{"formula": "low-density a-InGaZnO4 model with ρ = 5.24 g·cm⁻³", "case": "24 Zn atoms, defect-free, melt-quenched sample 5", "xc": "DFT (r2SCAN)", "remark": "such values missed their lab check; a learned potential made the glass", "mean size of the quadrupole coupling C_Q of ⁶⁷Zn (over all) [MHz]": 23.0, "mean size of the quadrupole coupling C_Q of ⁶⁷Zn (over the 18 bonded to 4 O) [MHz]": 20.9, "mean size of the quadrupole coupling C_Q of ⁶⁷Zn (over the 4 bonded to 5 O) [MHz]": 16.9}